| Compound | Space group | Method | Formation energy per atom [eV atom⁻¹] |
|---|---|---|---|
| hexagonal CaLaY3Si3O13 | #173 | r2SCAN | -3.57 |
| Li3Mo4O8 | C2 | r2SCAN+U | -2.00 |
| UCr2Si2 | I4/mmm | r2SCAN | -0.39 |
| NaPO2F2 | P-421m | rev-vdW-DF2 | -2.49 |
| tetragonal Sr3YTi2O8 | #99 | r2SCAN | -3.34 |
| cubic Ti3InN | #221 | r2SCAN | -0.98 |
| tetragonal LiGd4Zn | #123 | PBE | -0.08 |
| tetragonal NbCo2Rh5 | #123 | r2SCAN | -0.26 |